formula	symmetry	system	functional	remark	enthalpy of formation [eV/atom]	measured
FeCo2S4	C2/m	-	r²SCAN	doubtful: it relaxed to a cell whose proportions differ from the given one's by over 8%	-0.50	-
GaAl4BP6	Cm	-	PBEsol	-	-0.41	-
CdHgZn6Te8	Cm	-	PBEsol	-	-0.34	-
AgNi3Al4	P4/mmm	-	r²SCAN+rVV10	-	-0.47	-
Zr4MoGe3	I4/mcm	-	r²SCAN	-	-0.76	-
Zr2Cu2GeSiSb2	P-4m2	-	r²SCAN	-	-0.45	-
Al3BN4	Imm2	-	RPA@r²SCAN	-	-1.14	-
La2Zn3Ag5	C2	-	PBEsol	-	-0.19	-
MgLa3O	Pm-3m	-	MACE-MPA-0 (machine-learned potential)	-	-1.24	-
CrIr	P4/mmm	-	PBEsol	-	-0.18	-
La3PdNi2	P4/mmm	-	r²SCAN	-	-0.38	-
K2TeI6	I4/m	-	r²SCAN	-	-1.01	-
IrCu2Al3	P-3m1	-	r²SCAN	-	-0.54	-
Ti2Ta3Si4	P21/c	-	optB88-vdW	doubtful: it includes the strain energy of another functional's geometry	-0.57	-
LaPd	P63/mmc	-	MACE-MPA-0 (machine-learned potential)	-	-0.76	LaPd (Cmcm): formation enthalpy -150 kJ/mol (298 K, high temperature calorimetry)
Na4Li4HfSnO8	P-1	-	MACE-MPA-0 (machine-learned potential)	-	-2.15	-
Ru4Co4Si3Ge	Pm	-	r²SCAN	-	-0.27	-
CsRb2Ag3BiSb	R3m	-	r²SCAN	-	-0.40	-
lutetium orthoaluminate	R3m	-	HSE06	-	-3.29	-
V4C3	R-3m	-	r²SCAN	-	-0.63	-
InBiSe2	P4/mmm	-	r²SCAN	-	-0.36	-
Na2LiCa6N3Te3	C2/m	-	PBEsol+D3	doubtful: it includes the strain energy of another functional's geometry	-1.29	-
Ta2Pt2Se5Te3	P3m1	-	OFR2	doubtful: it includes the strain energy of another functional's geometry	-0.45	-
ZrGe	P63/mmc	started as NiAs type	SOGGA	-	-0.62	-